Simulation summary

amorphous Si2N2O substrate exposing 1.7 NH2, 3.4 OH and 3.4 NH sites per square nanometer, tetrakis(ethylmethylamido)hafnium adsorbed, lateral cell area: 1.18 nm² by transition-state theory on ωB97M-V//r²SCAN+rVV10 (remark: not checked against measurements; crowded by its periodic images; one patch of a glass that a learned potential made; the slab has a lower form) → Arrhenius desorption activation energy of the intact molecule at 250 °C 1.30 eV, log10 k_des (k_des in s⁻¹) for desorption of the intact molecule at 150 °C 6.9, log10 k_des (k_des in s⁻¹) for desorption of the intact molecule at 250 °C 9.9, log10 k_des (k_des in s⁻¹) for desorption of the intact molecule at 350 °C 11.9
the gas-phase dissociative ionization e⁻ + AcOMe → CH3CO⁺ + OCH3 + 2 e⁻, parent molecule: methyl acetate by CCSD(T)//ωB97X-D3(BJ) → 0 K thermochemical threshold energy 11.20 eV